We ran PBEsol on Mg2PCl(11-20) surface [#156] (d_slab = 7.9 Å) and found that its VBM depth below vacuum is 5.03 eV.